Computed values

Calculations on an isolated sheet of titanium trifluoride (TiF₃) (-2% equibiaxial in-plane strain) with WC yield a work function Φ of 4.66 eV. With WC, we obtain for an isolated sheet of hafnium ditelluride (HfTe₂) a work function Φ of 4.73 eV. Calculations on an isolated sheet of WMoReS₆ (uniaxially strained in-plane by +2.4%, normal to a shortest lattice vector) with DFT-PBEsol yield a work function Φ of 4.32 eV. With DFT-PBEsol, we obtain for a sheet of C (-3% biaxial strain in its plane) (remark: doubtful) a work function Φ of 4.04 eV. With DFT-PBEsol, we obtain for an isolated sheet of MoReSe₄ (+1% equibiaxial in-plane strain) a work function Φ of 4.36 eV. With DFT-PBEsol, we obtain for an isolated sheet of nickel(II) oxide (NiO) (in-plane uniaxial ε = +2.4%, ⊥ shortest lattice translation, other dimensions kept constant) a work function Φ of 5.04 eV. Calculations on a sheet of MgP2ZrS6 with DFT-PBEsol (remark: doubtful: the cells may be in different spin or electronic states, so their differences needn't come from the stated change) yield a work function Φ of 4.35 eV. Calculations on an isolated sheet of ZrSnTe₄ with DFT-r2SCAN yield a work function Φ of 5.52 eV. With DFT-PBEsol, we obtain for an isolated sheet of NbWS₄ a work function Φ of 5.96 eV. Calculations on an isolated sheet of HfSnSe₂Te₂ (-3% equibiaxial in-plane strain) with DFT-PBE (remark: doubtful) yield a work function Φ of 5.15 eV. With DFT-PBE, we obtain for a sheet of HfSTe a work function Φ of 4.94 eV. With DFT (LDA), we obtain for a sheet of TaSnS4 (+0.75% uniaxial strain in its plane, at right angles to a shortest lattice vector) a work function Φ of 5.74 eV. With rSCAN, we obtain for an isolated sheet of ordered Zr₀.₅Ti₀.₅Se₂ (+1% equibiaxial in-plane strain) (remark: doubtful: the k-mesh, or the interpolation on it, may be too coarse) a work function Φ of 5.51 eV. Calculations on an isolated sheet of tantalum disulfide (TaS₂) with DFT-PBEsol yield a work function Φ of 5.06 eV. With DFT (LDA), we obtain for an isolated sheet of HfZrNbSe₆ a work function Φ of 5.41 eV. With DFT-PBE, we obtain for a sheet of HfSnS2Se2 (remark: doubtful) a work function Φ of 6.15 eV. Calculations on an isolated sheet of SnW₂S₃Se₃ with DFT-HSE06 (remark: doubtful: this k-mesh is coarse for a metal) yield a work function Φ of 5.83 eV. With DFT (LDA), we obtain for an isolated sheet of ordered ReSe₁.₅Te₀.₅ (remark: doubtful) a work function Φ of 4.56 eV. Calculations on a sheet of TaVNb2S8 (-1.2% biaxial strain in its plane) with WC yield a work function Φ of 5.47 eV. Calculations on a sheet of NbSnS4 with DFT-r2SCAN yield a work function Φ of 5.68 eV. With DFT-HSE06, we obtain for an isolated sheet of Fe₂AsI (uniaxially strained in-plane by -0.5%, normal to a shortest lattice vector) (remark: doubtful: this k-mesh is coarse for a metal) a work function Φ of 5.35 eV. Calculations on an isolated sheet of HfTaSe₂Te₂ (uniaxially strained by +4% along a shortest lattice vector) with DFT-r2SCAN (remark: doubtful) yield a work function Φ of 4.49 eV. With DFT-PBE, we obtain for an isolated sheet of ReSSe (remark: doubtful) a work function Φ of 4.22 eV. With DFT-HSE06, we obtain for an isolated sheet of ZrVSe₃Te (remark: doubtful: this k-mesh is coarse for a metal) a work function Φ of 5.58 eV.